Task: estimate the HSE06 on r²SCAN geometries result for an O atom (bonded to 2 In and 1 Zn; 3.37 Å from the defect) at an O vacancy holding one H (charge -1; as H on metal; the missing O was bonded to 1 In, 1 Ga and 2 Zn; nearest metals Zn at 1.9 Å, Ga at 1.9 Å, In at 2.3 Å, Zn at 2.4 Å and Ga at 3.5 Å) in amorphous InGaZnO4 with a low mass density of 5.53 g cm⁻³ (remark: such values missed their lab check; a learned potential made the glass; it may ionize in a larger cell; metals trap two of the electrons, and in HSE06 such forms are almost never as stable as charge +1).
Answer: quadrupole coupling C_Q of ¹⁷O 5.33 MHz